First-principles data

SevenNet-l3i5 (machine-learned potential) gives an As_Se center (site 6 of 6) in trigonal Hf4SSe6Te (space group P3m1, trigonal) (1/24 substitution) (remark: doubtful: it includes the strain energy of another functional's geometry) a substitution energy of 1.81 eV.